Q: What does r2SCAN+rVV10 give for RbLiCa2I6 (P-1)?
A: The shear modulus is 5 GPa and the Young's modulus is 13 GPa.

Q: What does PBEsol give for Ti18Al5Sn7N9 (Cm)?
A: The shear modulus is 87 GPa and the Young's modulus is 218 GPa.

Q: What does r2SCAN+rVV10 give for α-cesium chloride (Pm-3m, cubic)?
A: The shear modulus is 13 GPa and the Young's modulus is 32 GPa.
In the lab, CsCl (Pm-3m) shows a shear modulus of 10.14 GPa (CsCl type, 286 K, Hill average from single-crystal constants, ultrasonic pulse) and a Young's modulus of 25 GPa.

Q: What does r2SCAN give for Al3Co9Ti4 (Pm-3m, cubic)?
A: The shear modulus is 109 GPa and the Young's modulus is 269 GPa.

Q: What does r2SCAN give for GaTi4Ge3Sb3Te (Pm, monoclinic)?
A: The shear modulus is 68 GPa and the Young's modulus is 165 GPa.

Task: estimate the r2SCAN result for lanthanum tantalate (C2/c, monoclinic).
Answer: shear modulus 60 GPa and Young's modulus 157 GPa

Task: estimate the r2SCAN result for Ta3WCo12 (Im-3m).
Answer: shear modulus 108 GPa and Young's modulus 284 GPa

Q: What does r2SCAN give for SnCoFe2 (Cmcm, orthorhombic)?
A: The shear modulus is 57 GPa and the Young's modulus is 148 GPa.